{"compound": "F diffusion along the Σ7 (21-30)[0001] symmetric tilt grain boundary in hcp Ru", "method": "DFT-PBEsol", "remark": "the same calculation in r2SCAN missed its lab check", "migration energy of the substitutional fluorine–ruthenium vacancy complex along [0001] [eV]": 2.25, "migration energy of the substitutional fluorine–ruthenium vacancy complex along [4-510] [eV]": 3.44, "interstitial F migration energy along [0001] [eV]": 0.71, "interstitial F migration energy along [4-510] [eV]": 2.98}